Within DFT (PBEsol), Gd-substituted AlN in the rocksalt structure (Gd cation-site fraction 4.17%) (stress-free, one quasi-random Al46Gd2N48 cell) (remark: the same calculation in HSE06 missed its lab check; 4f levels left out) is found to have a calculated band gap (counting any defect levels) of 3.77 eV.

bct indium metal ((101) top surface, current in that plane and perpendicular to [010], single crystal with fully diffuse surfaces) was studied in r2SCAN + a Boltzmann size-effect model, where its thin-film resistivity at 295 K and 5 nm thickness equals 17.9 μΩ cm, its thin-film resistivity at 295 K and 10 nm thickness equals 13.8 μΩ cm and its thin-film resistivity at 295 K and 20 nm thickness equals 11.8 μΩ cm.

The reaction Ru(tmm)(CO)3 → Ru(tmm)(CO)2* + CO (Ru(tmm)(CO)3 = tricarbonyl(trimethylenemethane)ruthenium) at a full inhibitor layer of (dimethylamino)trimethylsilane (bound by SiMe3(NMe2) + H* → SiC3H9* + C2H7N; 3.9 per nm²), less one molecule per cell, on amorphous Ta2O5 with 4.7 OH per nm² (1.27 nm² cell, gas at 10 Pa) was studied in transition-state theory on HSE06-D3(BJ)//r2SCAN+rVV10 (remark: not checked against measurements; one patch of a glass that a learned potential made; the slab has a lower form; with estimated vibrations), where its log10 of net reaction events per site per second at 150 °C, disregarding competing reactions equals -20.9, its log10 of net reaction events per site per second at 250 °C, disregarding competing reactions equals -17.1 and its log10 of net reaction events per site per second at 350 °C, disregarding competing reactions equals -14.5.

isolated Ni atom on defective free-standing ML 1T-TiS2 (one V_S, upper S sublayer) was studied in HSE06+rVV10 on r2SCAN+rVV10 geometries (remark: the same calculation in r2SCAN+rVV10 missed its lab check), where its binding strength at the deepest site, measured from the isolated atom (positive if bound) equals 3.50 eV, its energy at the penetration transition state, referenced to the free atom equals -1.79 eV, its relative energy of the deepest site (zero: adatom on pristine sheet) equals 0.03 eV and its transition-state energy of through-layer migration, adatom on the pristine layer as reference equals 1.74 eV.

Within binary-encounter-Bethe (BEB) theory on Hartree-Fock orbitals with an ωB97M-V threshold, gaseous NbF4Cl (name: chlorotetrafluoroniobium) (remark: not checked against measurements; Hartree-Fock's electronic state may differ from DFT's) is found to have a k_ion (Maxwellian electrons, k_BT = 2 eV) of 3.2e-17 m³/s, a k_ion (Maxwellian electrons, k_BT = 3 eV) of 4.7e-16 m³/s, a k_ion (Maxwellian electrons, k_BT = 5 eV) of 5.1e-15 m³/s and a k_ion (Maxwellian electrons, k_BT = 10 eV) of 4e-14 m³/s.

Within PBEsol on r2SCAN geometries, interstitially incorporated Al in amorphous Ta50Si20N30 (relaxed from the largest voids, mean over sites) (remark: the same calculation in r2SCAN missed its lab check; a learned potential made the glass; other atoms move most in some hops; single hops understate the barrier to diffusion) is found to have a lowest hopping barrier (single jump) of 1.39 eV and a solution energy at the easiest hop's saddle against bulk Al of 2.00 eV.

The reaction [C4H7O]* + Ru(dmbd)(CO)3 → [C4H7O]Ru(dmbd)(CO)2* + CO (Ru(dmbd)(CO)3 = tricarbonyl(2,3-dimethylbutadiene)ruthenium) at a full inhibitor layer of butanal (bound by butanal → C4H7O* + ½ H2; 5.6 per nm²), less one molecule per cell, on bare TiN(100) (1.78 nm² cell) was studied in optB88-vdW//r2SCAN+rVV10 (remark: not checked against measurements; from a constrained structure, not a true saddle), where its transition-state level, with the zero of energy at the separated reactants equals 2.96 eV.

adsorbed IrF on Al/Ir-terminated IrAl(110) was studied in optB88-vdW//rev-vdW-DF2 (remark: the same calculation in rev-vdW-DF2 missed its lab check), where its reaction energy of formation from solid iridium, gaseous HF and gaseous H2 equals 0.70 eV.

TaBr5 + SiH3N(CH3)2 → Ta(N(CH3)2)Br4 + SiH3Br (ligand exchange, gas phase) was studied in PBE0-D3(BJ)//ωB97X-D3(BJ) (remark: not checked against measurements), where its heat of reaction ΔH at 298 K equals -38.2 kJ mol⁻¹.

the elementary step *Mo(CH3C(O)CHC(CH2)O)(acac) → *Mo(acac) + *CH3C(O)CHC(CH2)O over Mo(321) (acac: acetylacetonate) was studied in optB88-vdW//rev-vdW-DF2 (remark: this method puts whole depositions too far uphill), where its ΔE_rxn (species adsorbed separately) equals -0.55 eV.

A Ca(C) center in zinc-blende carborundum (charge +3, 1 unpaired electron, Ca relaxed off the site) was studied in hybrid DFT (HSE06) (remark: from a small supercell, whose images affect the defect strongly), where its minimum principal value of the onsite force-constant tensor Φ_ii of the calcium atom equals 4.8 eV/Å², its Ca self-force constant in the principal direction of intermediate stiffness equals 14.1 eV/Å² and its on-site force constant of Ca along the stiffest direction equals 22.1 eV/Å².

Within ωB97M-V//r2SCAN+rVV10, the reaction CF3C2H4SH → C3H4F3S* + H* (by S-H scission, opening one of the surface's Si-O bonds) on a-SiO2 (4.1 OH/nm²) (1.45 nm² cell) (remark: r2SCAN+rVV10 missed its lab check on barriers; a lower path may exist; one patch of a glass that a learned potential made; the slab has a lower form) is found to have a ΔE‡ (from the adsorbed state) of 1.79 eV and a transition-state level, with the zero of energy at the separated reactants of 0.96 eV.

The reaction AsH3(g) → AsH2* + H* (dissociative adsorption) at the two atoms of one dimer (bare Si and bare Si) on adsorbate-free 2×1-reconstructed Si(001) surface in a 4-dimer simulation cell (1.18 nm² cell) was studied in RPBE//r2SCAN+rVV10 (remark: r2SCAN+rVV10 missed its lab check on barriers), where its transition-state energy relative to the adsorbed state equals 0.53 eV, its ΔE‡ measured from the infinitely separated reactants equals 0.11 eV and its barrier for the reverse reaction equals 1.99 eV.

An O atom (bonded to 3 In and 1 Ga; 3.65 Å from the defect) at interstitial H (charge +1; as a hydroxyl; nearest metals Ga at 2.5 Å, In at 2.7 Å, Ga at 2.9 Å, Ga at 3.2 Å and In at 3.2 Å) in In-Ga-O in the amorphous phase (In:Ga at. ratio 3:1) was studied in LAK on r2SCAN geometries (remark: such values missed their lab check; a learned potential made the glass), where its ¹⁷O C_Q equals -3.41 MHz.

Within scalar-relativistic LDA, the Ca–Co pair (neutral atoms, isolated) (lowest electronic state found, relative to the separate atoms) (remark: not checked against measurements) is found to have an interaction energy at a separation of 0.2 Å of 10110.3 eV, an interaction energy at a separation of 0.25 Å of 6251.1 eV, an interaction energy at a separation of 0.3 Å of 4009.7 eV, an interaction energy at a separation of 0.35 Å of 2683.5 eV, an interaction energy at a separation of 0.4 Å of 1876.4 eV and an interaction energy at a separation of 0.45 Å of 1365.0 eV.

a free-standing (110) film of 4 cation layers cut from tetragonal (P42/nmc) Hf0.5Zr0.5O2 (indexed on a 3.6 × 3.6 × 5.2 Å cell, Hf and Zr in alternate planes, in-plane lattice relaxed, with areas as cut, bare, held to its symmetry) was studied in r2SCAN+rVV10 (remark: not checked against measurements; keeps its phase only while its symmetry is held; the k-mesh can miss a band edge), where its IP (average of both sides) equals 7.63 eV, its mean electron affinity of the two faces equals 4.13 eV and its calculated band gap (counting any surface states) equals 3.50 eV.

Within hybrid DFT (HSE06), As on O's site in monoclinic ZrO2 in P21/c (in its lowest form at each charge) (remark: not checked against measurements) is found to have a hydrostatic strain-induced shift in formation energy for charge state q = -1 at ΔV/V = -1.5%, with E_F at the valence band maximum of 124 meV, a hydrostatic strain-induced shift in formation energy for charge state q = -1 at ΔV/V = +1.5%, with E_F at the valence band maximum of -131 meV, a formation energy at -2% (001) biaxial strain relative to the unstrained crystal, charge state -1, Fermi level at the valence band maximum of 860 meV, a formation energy at +2% (001) biaxial strain relative to the unstrained crystal, charge state -1, Fermi level at the valence band maximum of -759 meV, a strain-induced shift in formation energy for charge state q = -1 with E_F at the valence band maximum, uniaxial stress along [100], ε = -1% of 46 meV and a strain-induced shift in formation energy for charge state q = -1 with E_F at the valence band maximum, uniaxial stress along [100], ε = +1% of -62 meV.

Within ωB97M-V/SMD//B3LYP-D4, the aqueous cleavage of the Si-O bond of Si(CH3)3-OSi(CH3)2(OSi(CH3)3) by OH⁻ (3 further explicit waters, etchant at 1 mol/L, associative path) (remark: this method missed its lab check) is found to have an electronic energy of the entrance-channel complex relative to the separated-reactant asymptote of -40.7 kJ mol⁻¹, an E_el(TS1, Si-O formation) − E_el(separated reactants) of 7.6 kJ mol⁻¹, an electronic energy of INT (adduct) relative to infinitely separated reactants of -1.3 kJ mol⁻¹, an electronic energy of the silicon–oxygen bond cleavage transition state (TS2) referenced to the infinitely separated reactants of 9.5 kJ mol⁻¹ and an electronic energy of the post-reactive complex measured from the reactants at infinite separation of -56.9 kJ mol⁻¹.

Pca2₁ HfO2 with 6.25% Sc on cation sites, compensated by vacancies on 1.56% of O sites ((001) film at -3% biaxial strain, one quasi-random Hf30Sc2O63 cell, uniform polarization reversal with oxygen crossing the cation planes, through Pbcm) was studied in r2SCAN+rVV10 (remark: this method missed its lab check; real films switch at far lower fields), where its intrinsic switching field from the maximum slope of the energy path, forward equals 20.3 MV/cm and its intrinsic coercive field for backward switching, from the steepest slope of the energy path equals 21.1 MV/cm.

An In atom (neighbours O at 2.07, 2.10, 2.11, 2.16 and 2.17 Å; nearest metal Zn at 3.01 Å; 4.92 Å from the defect) at an O vacancy (charge +1; the missing O was bonded to 2 In and 1 Ga; nearest metals Ga at 1.7 Å, In at 1.9 Å, In at 2.4 Å, Zn at 3.2 Å and Zn at 3.3 Å) in amorphous InGaZnO4 (cooled at 3 K/ps) was studied in DFT (r2SCAN) (remark: not checked against measurements; a learned potential made the glass; this method's Ga and In couplings were 30 to 70% too small in two measured radicals; the isotropic part lacks core polarization; this form is never the stable one in HSE06), where its isotropic hyperfine parameter a for In-115 equals 41.5 MHz, its smallest-magnitude eigenvalue of the In-115 hyperfine matrix equals 36.7 MHz, its ¹¹⁵In A-tensor principal value (middle by absolute value) equals 37.8 MHz and its principal hyperfine parameter A_ii of ¹¹⁵In (largest in magnitude) equals 50.0 MHz.

Within r2SCAN+rVV10, I41/amd TiO2 (anatase) as a freestanding (001) slab 6 cation layers thick (bare) (remark: not checked against measurements) is found to have an effective CN in cation plane 1, numbered from the surface inward and averaged over both faces of 4.2, an effective CN in cation plane 2, numbered from the surface inward and averaged over both faces of 6.0 and an effective CN in cation plane 3, numbered from the surface inward and averaged over both faces of 6.0.

Within ωB97M-V//ωB97X-D3(BJ), the gas-phase dissociative electron attachment e⁻ + Bi(vinyl)3 → Bi(vinyl)2 + C2H3⁻ (remark: not checked against measurements) is found to have a minimum energy thermochemically required for the reaction at 0 K of 1.70 eV.

An In atom (bonded to 5 O at 2.07 to 2.29 Å) in amorphous 2:1:1 indium-gallium-zinc oxide (defect-free, quenched sample 5) was studied in LAK on r2SCAN geometries (remark: such values missed their lab check, which had only other elements; a learned potential made the glass), where its ¹¹⁵In nuclear quadrupole coupling constant (C_Q) equals -213 MHz.

I/PtSi(011), Si-terminated, axes b < a < c (1.58 nm² cell) was studied in optB88-vdW//rev-vdW-DF2 (remark: not checked against measurements; at best metastable in rev-vdW-DF2; lies above a mixture of thinner and denser layers in rev-vdW-DF2), where its E_f per adsorbate at 8.2 nm⁻² (average, referenced to I2(g)) equals -1.01 eV.